Computed values

reaction Al(Cp)* → Al* + (Cp)* on Al/Cu-terminated θ-CuAl2(101) / RPBE//rev-vdW-DF2 (remark: this method puts whole depositions too far uphill) / reaction energy (each species adsorbed separately): 0.52 eV
beta-Ga2O3 [C2/m], Mg on Ga's site next to N on O's site, charge +3, at a 6-fold site of Ga and a 3-fold site of O, C1 symmetry / HSE06 at r2SCAN's lattice / mean distance from N to 2 O neighbours (for the defect's N): 1.334 Å
Si2CN4 [Aea2], Pd on Si's site / DD-RSH-CAM (remark: less sure for a partly filled d or f shell; a charge may not be stable; the carriers may be the host's own) / transition level above valence band (-3/-4): 7.24 eV / transition level below conduction band (-3/-4): 0.22 eV
alpha-gallium nitride, Ga vacancy next to Mn incorporated on the Ga sublattice, charge 0, spin 5/2, about Cs symmetry, nucleus: Ga with 4 N at 1.93 to 1.95 Å, 3.16 Å from the atom with the most spin, mean of 2 alike / HSE06 (remark: may be spin-contaminated) / quadrupole coupling eQVzz/h of ⁶⁹Ga: 14.8 MHz / field-gradient asymmetry η: 0.29 / net spin on the atom (in its Voronoi cell): 0.013 electrons / net s spin on the atom (in its PAW sphere): 0.008 electrons / net p spin on the atom (in its PAW sphere): 0.013 electrons / net d spin on the atom (in its PAW sphere): -0.003 electrons
the reaction CH3OH* → CH3* + OH* on Ru(0001) precovered with 1.9 chd per nm², 1.59 nm² cell, chd: 1,3-cyclohexadiene / RPBE//rev-vdW-DF2 (remark: a structure isn't fully relaxed; the clean surface's cell may differ in width) / energy of the transition state less that on the clean surface, both relative to the gas: -0.11 eV
reaction HfHCpN* → HfCpN* + H* on Hf/N-terminated HfN(100) / harmonic transition-state theory on r2SCAN+rVV10//rev-vdW-DF2 (remark: the same calculation in rev-vdW-DF2 missed its lab check on barriers) / log10 of the forward rate constant in s⁻¹ (200 °C): 0.6 / log10 of the forward rate constant in s⁻¹ (300 °C): 2.8 / log10 of the forward rate constant in s⁻¹ (400 °C): 4.4 / log10 of the backward rate constant in s⁻¹ (300 °C, per site at unit coverages): 9.0
aqueous [ScF3(OH)(H2O)2]⁻, distorted octahedral, singlet / B3LYP-D4/C-PCM with no outer waters / O-H bond length of the most positive H: 0.970 Å / zero-point energy: 167.5 kJ/mol / coordination number of Sc: 6
gaseous WCl4(NHtBu), name: (tert-butylamido)tetrachlorotungsten / ωB97M-V//ωB97X-D3(BJ) (remark: not checked against measurements) / adiabatic ionization energy: 8.07 eV
amorphous phase of In-Ga-Zn-O with 3:2:1 cation stoichiometry, Ga atom (bonded to 5 O at 1.88 to 2.32 Å), quenched, defect-free, sample ID 5 / HSE06 on r2SCAN geometries (remark: such values missed their lab check; a learned potential made the glass) / quadrupole coupling C_Q of ⁷¹Ga: -17.6 MHz
amorphous-phase W$_{60}$Si$_{15}$C$_{25}$, liquid-quenched / r2SCAN on PBEsol geometries (remark: a learned potential made the glass) / rough share of the projected density of states at the Fermi level (on W): 93 % / rough share of the projected density of states at the Fermi level (on Si): 2 % / rough share of the projected density of states at the Fermi level (on C): 4 %
disilicon dinitride oxide [Cmc2$_1$], Al incorporated on the Si sublattice next to Al incorporated on the Si sublattice, charge 0, spin 1, about C1 symmetry, nucleus: N with 1 Si at 1.73 Å and 2 Al at 1.86 to 1.87 Å, with the most spin / HSE06 / isotropic ¹⁴N hyperfine coupling a: 11.8 MHz / axial ¹⁴N hyperfine coupling b (A∥ = a + 2b): 19.0 MHz / quadrupole coupling eQVzz/h of ¹⁴N: 5.47 MHz / field-gradient asymmetry η: 0.30 / net spin on the atom (in its Voronoi cell): 0.836 electrons / net s spin on the atom (in its PAW sphere): 0.019 electrons
GaMe3 adsorbed on bare zinc-blende ZnS(110), coverage 0.82 × 10¹⁴ cm⁻², molecular state / rev-vdW-DF2//r2SCAN+rVV10 (remark: the same calculation in r2SCAN+rVV10 missed its lab check) / adsorption energy (negative if bound): -0.78 eV
luzonite Ga$_3$AlAs$_4$, Zn incorporated on the Ga sublattice, chemically ordered alloy / r2SCAN with HSE06 band edges (remark: this method missed its lab check) / highest stable charge: 0.00 e / lowest stable charge: -1 e
4H-silicon carbide, Hg incorporated on the Si sublattice, 4H polytype, charge -1, spin 1/2, on the hexagonal site of Si, about C1 symmetry, nucleus: C with 3 Si at 1.82 to 1.85 Å and 1 Hg at 2.17 Å, 3.51 Å from the atom with the most spin / HSE06 / isotropic ¹³C hyperfine coupling a: 16.7 MHz / axial ¹³C hyperfine coupling b (A∥ = a + 2b): 18.5 MHz / net spin on the atom (in its Voronoi cell): 0.184 electrons / net s spin on the atom (in its PAW sphere): 0.006 electrons / net p spin on the atom (in its PAW sphere): 0.104 electrons
gaseous S(OH)(OiPr), name: hydroxo(isopropoxo)sulfur / binary-encounter-Bethe (BEB) theory on G0W0 levels//ωB97X-D3(BJ) (remark: not checked against measurements) / electron-impact ionization rate coefficient (Maxwellian electrons, kT = 2 eV): 3.8e-16 m³/s / electron-impact ionization rate coefficient (Maxwellian electrons, kT = 3 eV): 2.9e-15 m³/s / electron-impact ionization rate coefficient (Maxwellian electrons, kT = 5 eV): 1.9e-14 m³/s / electron-impact ionization rate coefficient (Maxwellian electrons, kT = 10 eV): 1e-13 m³/s
SiO$_2$/Si(001) (model 3), Si atom (bonded to 1 H at 1.48 Å and 3 Si at 2.32 to 2.33 Å; bonded to the added H; 2.0 Å into the Si from the interface) at a Si vacancy with added 2 H (charge 0; 3.4 Å into the Si from the interface) in a stack / r2SCAN ΔSCF on HSE06 geometries (remark: atoms' shifts narrowly missed their lab check; one small model of the interface; the frozen core made Si's shifts 12% too large in test molecules) / core-level Si 2p binding-energy shift (relative to the mean line inside the Si without the defect): -0.13 eV
amorphous ternary oxide containing gallium and zinc in a mole ratio of 5 to 1, O atom (bonded to 2 Ga and 1 Zn at 1.83 to 2.03 Å), quenched, defect-free, sample ID 3 / r2SCAN (remark: such values missed their lab check; a learned potential made the glass) / quadrupole coupling C_Q of ¹⁷O: 5.71 MHz / field-gradient asymmetry η: 0.55
hydroxylated rutile SnO2(110), with 4.7 terminal OH and 4.7 bridging OH per nm², O atom (in CHO2; bonded to C; accepting an H bond from O) of the adsorbed product of the step OH* + HCOOH → O2CH* + H2O, coverage 0.78 per nm² / PBEsol ΔSCF on r2SCAN+rVV10 geometries (remark: its lab check passed, but had no case like this; the product may have lower forms) / core-level O 1s binding energy (from the vacuum level of the adsorbate-free surface, calibrated to one measured line): 537.25 eV / core-level O 1s binding-energy shift (relative to the substrate's own line): 1.31 eV
Ru(acac)2(CO)2 adsorbed on Al/Ru-terminated RuAl(110), acac: acetylacetonate / optB88-vdW//rev-vdW-DF2 (remark: the same calculation in rev-vdW-DF2 missed its lab check on binding energies) / harmonic free energy of adsorption at 10 Pa (200 °C): -1.34 eV / harmonic free energy of adsorption at 10 Pa (300 °C): -0.96 eV / harmonic free energy of adsorption at 10 Pa (400 °C): -0.59 eV
IrCl(CO)$_3$* → IrCl(CO)$_2$* + CO* on the (110) face of IrAl, Al/Ir-terminated, with 7.8 H nm⁻² preadsorbed, lateral cell area: 1.02 nm² / harmonic transition-state theory on r2SCAN+rVV10//rev-vdW-DF2 (remark: the same calculation in rev-vdW-DF2 missed its lab check on clean surfaces' barriers; a bond is so stretched that an adsorbate may be little more than its pieces; an adsorbed state may be short-lived; the layer rearranges into a higher form than its reference, and a lower one may exist; may be too fast, as any rise to the separated fragments isn't counted; further bonds break past the saddle) / log10 of the forward rate constant in s⁻¹ (200 °C): 6.4 / log10 of the forward rate constant in s⁻¹ (300 °C): 7.5 / log10 of the forward rate constant in s⁻¹ (400 °C): 8.2
low quartz (silica), C incorporated on the Si sublattice next to C incorporated on the O sublattice, global-minimum configuration found for each charge state / r2SCAN (remark: not checked against measurements) / transition level above valence band (+1/0): 2.64 eV
Y adatom on free-standing 1L 1H-MoTe$_2$ with one V_Mo point defect, initial adsorption site, periodic layer of 62 atoms per supercell / r2SCAN+rVV10 / highest filled level relative to the vacuum (on the atom's side): -4.14 eV / lowest empty level relative to the vacuum (on the atom's side): -3.68 eV
NH$_3$-mediated hydrolytic Si-O cleavage of Si(OH)$_3$-OB(OH)$_2$ (a cluster representing borosilicate glass) in water, microsolvated by 3 extra waters, 1 mol/L etchant, associative route / ωB97M-V/SMD//B3LYP-D4 (remark: this method missed its lab check) / electronic energy of the reactant complex relative to the separated reactants: -63.4 kJ/mol / electronic energy of the first transition state relative to the separated reactants (Si-O forms and H transfer): -21.2 kJ/mol / electronic energy of the intermediate relative to the separated reactants (adduct): -52.5 kJ/mol / electronic energy of the second transition state relative to the separated reactants (Si-O breaks): -27.9 kJ/mol / electronic energy of the product complex relative to the separated reactants: -64.5 kJ/mol
rutile titanium dioxide, O vacancy next to Mg incorporated on the Ti sublattice, charge -1, spin 1/2, about C1 symmetry, nucleus: O with 2 Ti at 1.83 to 1.97 Å and 1 Mg at 1.97 Å, 1.97 Å from the atom with the most spin / HSE06 / principal ¹⁷O hyperfine value (smallest in size): 1.77 MHz / principal ¹⁷O hyperfine value (middle in size): 2.80 MHz / principal ¹⁷O hyperfine value (largest in size): 3.72 MHz / core-polarization part of the isotropic ¹⁷O hyperfine coupling: -1.53 MHz
carbon [Fd$\bar{3}$m], native C interstitial next to substitutional As, charge +2, C1 but nearly Cs symmetry, local vibrational mode: the highest of 3 found about its light atoms, mainly a stretch of C-C / r2SCAN / isotope shift of the harmonic wavenumber (¹³C in place of ¹²C at the defect's C): -36.6 cm-1 / isotope shift of the harmonic wavenumber (¹³C in place of ¹²C at a C 1.30 Å from the defect's C): -29.2 cm-1
reaction Ti(N(CH3)2)2Cl2* → Ti(N(CH3)2)2Cl* + Cl* on Al-terminated Al3Ti(110) precovered with 7.1 CH3 per nm², lateral cell area: 1.4 nm² / r2SCAN+rVV10//rev-vdW-DF2 (remark: the same calculation in rev-vdW-DF2 missed its lab check on clean surfaces' barriers; the layer has a lower arrangement that the search missed; the layer rearranges into a higher form than its reference, and a lower one may exist; the search may have missed a lower arrangement of the layer; the layer is metastable; any barrier to entering the layer is left out; only an estimate, as no saddle converged) / energy of the transition state relative to the gas-phase reactant: 0.11 eV
HF/HCl-induced Si–N scission in Si(CH$_3$)(OH)$_2$-NHSiH$_3$ (a cluster mimicking SiCN) in aqueous medium, microsolvated by 3 additional H2O, c(preassociated etchant) = 1 mol/L, associative path / PBE0-D3(BJ)/SMD//B3LYP-D4 (remark: this method missed its lab check; the change with temperature is unreliable; ωB97M-V's Si-N barriers are far below those from measured etch rates) / log10 of the Eyring rate per bond in s⁻¹ (80 °C, 1 mol/L of preassociated etchant): 7.1
surface reaction SiH$_3$CH$_3$_ads → SiH$_2$CH$_3$_ads + H_ads on Ti$_5$Si$_3$(0001), Si/Ti termination / optB88-vdW//rev-vdW-DF2 (remark: the same calculation in rev-vdW-DF2 missed its lab check; the program warned about an electronic state; it probably has a faster way to split) / activation barrier from the adsorbed reactant: 0.43 eV / energy of the transition state relative to the gas-phase reactant: -1.94 eV
the reaction Si3H8* → SiH3SiHSiH3* + H* on Si-terminated IrSi(011) (axes b < a < c) precovered with 8.9 Cl per nm², 1.57 nm² cell / harmonic transition-state theory on rev-vdW-DF2 (remark: this method missed its lab check on clean surfaces' barriers; the layer rearranges into a higher form than its reference, and a lower one may exist) / log10 of the backward rate constant in s⁻¹ (300 °C, per site at unit coverages): 0.5
aqueous hydrolysis by water of the Ge-O bond in the germanium silicate cluster model GeF$_3$-OSi(OH)$_3$, +3 explicit H2O, pure H2O, associative / ωB97M-V/C-PCM//B3LYP-D4 (remark: this method missed its lab check) / Gibbs energy barrier at 25 °C (largest rise from the reactants or any minimum reached first): 55.7 kJ/mol / log10 of the Eyring rate per bond in s⁻¹ (25 °C, in pure water): 3.0
rhenium [P6$_3$/mmc] / RPBE on rescaled r2SCAN geometries (remark: not checked against measurements) / bulk ballistic conductance per area at 300 K (along [11-2-3]): 1.38 ×10¹⁵ S/m²
H-covered GaAs(110) at a coverage of 17.7 H atoms/nm², starting from the clean surface, removal of one surface atom as GaH3(g), A = 1.35 nm² per surface cell / HSE06//r2SCAN+rVV10 (remark: not checked against measurements; a rebuilt layer, which a real surface needn't reach; an upper bound) / removal energy (at the easiest site found, with any ligands taken from the surface): 2.38 eV